Simulation summary

HSE06 gives the (001) surface of Y3Au4Ga2 [C2/m] (7.7 Å film) a work function of 4.0 eV.

r²SCAN predicts that the (100) surface of KCuFCl2 [I4/mcm] (3.5 Å film) has a work function of 6.2 eV.

r²SCAN predicts that a slab cut parallel to the (010) plane of TaMoSi (~12 Å thick ({100} of the parent tetragonal lattice)) has a work function of 3.9 eV.

HSE06 predicts that a (1 1 0)-oriented VW3 surface [Fm-3m] (8.8-Å-thick slab) has a work function of 4.9 eV.

r²SCAN+SOC predicts that a (11-20)-oriented V4AuSiC2 surface [P-6m2] (4.4-Å-thick slab) has a work function of 4.2 eV.

PBEsol predicts that a (0 1 0)-oriented Sc6ZnAl5 surface [Cmmm] (7.1-Å-thick slab) has a work function of 4.1 eV.

r²SCAN predicts that a (1 1 0)-oriented Sc3BiTe2 surface [I4/mmm] (5.8-Å-thick slab) has a work function of 3.7 eV.

PBEsol predicts that a (1 1 0)-oriented Y4ScAu5 surface [P4/mmm] (7.4-Å-thick slab) has a work function of 3.4 eV.

LDA gives a slab cut parallel to the (100) plane of Ni5Ge (thickness of about 11 Å, with substitution of the outermost Ni by Co) a work function of 4.4 eV.

r²SCAN+rVV10 predicts that the (010) surface of Co2Pt6Ni [Fmmm] (5.6 Å film) has a work function of 5.3 eV.

HSE06 gives a neutral Zn vacancy (site 2 of 2) in a sheet of Zn2In2S5 (36-atom cell) (remark: doubtful) a work function of 7.2 eV.

PBEsol gives a (1 0 0)-oriented CaZn2Si2 surface [I4/mmm] (6.3-Å-thick slab) a work function of 4.1 eV.